LDA predicts that the (010) surface of Mg2SiO4 (Fddd) (11.6 Å film) has a conduction band minimum below the vacuum level of 3.95 eV.

HSE predicts that a (100)-oriented surface of AgPS (Pnma, no. 62) (17.7 Å thick layer) has a conduction band minimum below the vacuum level of 4.20 eV.

rev-vdW-DF2 predicts that a sheet of N2SI2 (P21/c) (2 layers) has a conduction band minimum below the vacuum level of 4.18 eV.

r²SCAN gives the (101) surface of scheelite-type CaMoO4 (I41/a) (4.7 Å film) a conduction band minimum below the vacuum level of 2.70 eV.

SCAN+rVV10 gives a (11-20)-oriented surface of LuO6ScY2 (P-6m2, no. 187) (7.2 Å thick layer) a conduction band minimum below the vacuum level of 1.69 eV.

rev-vdW-DF2 gives a free-standing 2D crystal of S3SeW2 (Cm, no. 8) (1L nanosheet) (remark: doubtful) a conduction band minimum below the vacuum level of 4.14 eV.

rev-vdW-DF2 gives a (11-20)-oriented surface of SSe2TeZn4 (R3m, no. 160) (8.0 Å thick layer) a conduction band minimum below the vacuum level of 3.97 eV.

HISS gives the (110) surface of MgHN (Ama2) (8.8 Å film) a conduction band minimum below the vacuum level of 1.77 eV.

r²SCAN predicts that a (10-10)-oriented surface of BaO3Pd (P63mc, no. 186) (19.6 Å thick layer) has a conduction band minimum below the vacuum level of 2.24 eV.

HSE predicts that a (010)-oriented surface of Cd5SSe2Te2 (Cm, no. 8) (8.8 Å thick layer) has a conduction band minimum below the vacuum level of 3.86 eV.

r²SCAN predicts that a (11-20)-oriented surface of Cd4Se5Zn (R3m, no. 160) (8.5 Å thick layer) has a conduction band minimum below the vacuum level of 4.14 eV.

LAK predicts that a (001)-oriented surface of tin(IV) oxide (SnO2) (Fd-3m, no. 227) (11.2 Å thick layer) has a conduction band minimum below the vacuum level of 4.88 eV. Experimentally, SnO2 (P42/mnm) has an electron affinity of 4.5 eV.

optB88-vdW gives a free-standing 2D crystal of HfS8TiZr2 (Pm, no. 6) (1L nanosheet) a conduction band minimum below the vacuum level of 5.87 eV.

HSE gives the (010) surface of Sc2Se3 (P21/m) (13.3 Å film) a conduction band minimum below the vacuum level of 4.16 eV.

optPBE-vdW predicts that a (11-20)-oriented surface of Cd3STe3Zn (R3m, no. 160) (6.6 Å thick layer) has a conduction band minimum below the vacuum level of 4.11 eV.

TASK gives a (11-20)-oriented surface of KRhSe2 (P-3m1, no. 164) (9.6 Å thick layer) a conduction band minimum below the vacuum level of 2.71 eV.

LDA predicts that a (001)-oriented surface of GeSe3Sr (C2/m, no. 12) (4.7 Å thick layer) has a conduction band minimum below the vacuum level of 3.53 eV.

HISS predicts that a free-standing 2D crystal of Mn2NiO8 (P-3, no. 147) (1L nanosheet) has a conduction band minimum below the vacuum level of 6.96 eV.

HISS gives the (010) surface of KNaPdS2 (Cmc21) (5.5 Å film) a conduction band minimum below the vacuum level of 1.24 eV.

r²SCAN gives a (110)-oriented surface of I4In2Sr (C2/m, no. 12) (13.3 Å thick layer) a conduction band minimum below the vacuum level of 2.57 eV.

r²SCAN gives the (110) surface of Rb3BAs2 (C2/c) (19.5 Å film) a conduction band minimum below the vacuum level of 1.19 eV.

optB86b-vdW gives the (100) surface of PbO2 (C2/m) (7.8 Å film) a conduction band minimum below the vacuum level of 7.22 eV.

HISS+SOC predicts that a film, in (010) orientation, of KLi2Sb (roughly 14 angstroms thick, using the ordered phase's crystallographic axes, outermost lithium atoms replaced by indium) has a conduction band minimum below the vacuum level of 3.27 eV.

vdW-DF3-opt2 predicts that a (110)-oriented surface of FePtSb2Ti2 (I-42d, no. 122) (8.5 Å thick layer) has a conduction band minimum below the vacuum level of 4.38 eV.

r²SCAN gives a (100)-oriented surface of AgI2Rb (I-4m2, no. 119) (6.7 Å thick layer) (remark: doubtful: the cell's symmetry or starting geometry may have kept it from a lower structure) a conduction band minimum below the vacuum level of 2.11 eV.

HSEsol gives a (100)-oriented surface of O4PtSn (Cmmm, no. 65) (6.5 Å thick layer) a conduction band minimum below the vacuum level of 6.01 eV.

HLE16 gives a (100)-oriented surface of copper(II) niobate (CuNb2O6) (P-1, no. 2) (14.6 Å thick layer) (remark: not the ground state) a conduction band minimum below the vacuum level of 7.94 eV.

HSE predicts that a (010)-oriented surface of Ge2Sc2Te5 (Cm, no. 8) (5.8 Å thick layer) has a conduction band minimum below the vacuum level of 3.42 eV.

r²SCAN predicts that the (100) surface of Sr2MgBi2 (Cmc21) (7.3 Å film) has a conduction band minimum below the vacuum level of 3.48 eV.

rVV10 gives a free-standing 2D crystal of silicon(II) sulfide (SiS) (Cmc21, no. 36) (2 ML) a conduction band minimum below the vacuum level of 4.77 eV.

r²SCAN gives the (11-20) surface of Li2CaAg2As2 (R-3m) (11.0 Å film) a conduction band minimum below the vacuum level of 4.18 eV.

HSE12s predicts that a (11-20)-oriented surface of AsO6PtTl (P312, no. 149) (10.2 Å thick layer) has a conduction band minimum below the vacuum level of 6.43 eV.